Computed values

Ba2AgO3 (space group Immm), Sb substitutional on Ag, 1 in 5
functional: DFT-r2SCAN
cell parameter a: 3.784 angstrom
lattice parameter b: 4.340 angstrom
cell length c: 13.52 angstrom
mean dopant–neighbour distance over the 4 closest atoms: 2.057 angstrom
relative change in volume per atom: 1.776 %

IrNi2 (space group I4/mmm), (001) surface, 20.6 Å film
functional: DFT-r2SCAN
surface energy γ: 2.37 J/m²

ordered Sc4FeIn1.5Ga1.5 (space group I4/mmm)
functional: PET-OMat-S (machine-learned potential)
modulus of rigidity (Hill average): 42.50 GPa
Hill Young's modulus E_H: 108.2 GPa
Γ-point frequency of the computational cell's topmost phonon branch: 309.4 cm-1
Sc4FeGa3–Sc4FeIn3 mixing energy (P4/mmm endmembers as reference): 20.23 meV per atom
VRH Poisson's ratio: 0.272
aggregate compressional wave velocity V_P: 4.974 km s⁻¹

Mo3B2 (space group P4/mbm), Mg substitutional on Mo (6-fold site), 16.7% Mg
functional: AM05
density of states N(E) averaged over approximately E_F ± 0.4 eV: 0.354 states/eV per atom

B2 PdAl
functional: LAK
density of states N(E) averaged over approximately E_F ± 0.4 eV: 0.309 states/eV per atom

Sc5PdNi4 (space group P4/mmm)
functional: r²SCAN+rVV10
density of states N(E) averaged over approximately E_F ± 0.4 eV: 0.640 states/eV per atom

Cu7Al (space group R-3m), (11-20)-oriented surface, 6.4 Å film
functional: DFT (LDA)
density of states N(E) averaged over approximately E_F ± 0.2 eV: 0.289 states/eV per atom

InCu3O2 (space group Cmce), (010) surface, 11.0 Å film
functional: HISS
computed energy band gap: 1.14 eV

MgTiTa2O8 (space group C2), Nb substitutional on Ti, 1 in 4
functional: PBEsol+DMFT
largest paramagnetic-state d-shell local moment at long times: 0.886 Bohr magnetons
largest unscreened (instantaneous) d-shell local moment: 1.525 Bohr magnetons

LaAgO (space group P4/nmm), Mn substituting for Ag, 1 in 8
functional: DFT-HSE06
remark: doubtful: it includes the strain energy of another functional's geometry
energy of substitution: 0.84 eV

antiperovskite Ba3SnO, Br substitutional on O, 1 in 8
functional: GAM
remark: doubtful
total spin magnetic moment of the cell: 0.023 Bohr magnetons
maximum local spin moment: 0.000 Bohr magnetons

ZnGa6SnN8 (space group Pm), neutral Zn-on-Ga antisite (site 5 of 6), 32-atom cell, from the pure elements
functional: r²SCAN+D3(BJ)
E_f: 2.21 eV

CdZn6O7 (space group C2)
functional: MACE-MPA-0+D3(BJ) (machine-learned potential)
compression modulus: 129 GPa

NiAs-type SnCu
functional: r²SCAN-L
density of states N(E) averaged over approximately E_F ± 0.4 eV: 0.338 states/eV per atom

ordered Hg0.875Zn0.125Te (space group Amm2), Al substitutional on Hg (site 2 of 4), 1 in 14
functional: MACE-MPA-0 (machine-learned potential)
energy of substitution: -0.28 eV

Li2BaSiSSe3 (space group Cm), As substitutional on S, 1 in 8
functional: GW (G0W0 from r²SCAN)
computed width of the largest electronic gap close to E_F: 1.585 eV
computed energy gap between occupied and unoccupied states: 1.395 eV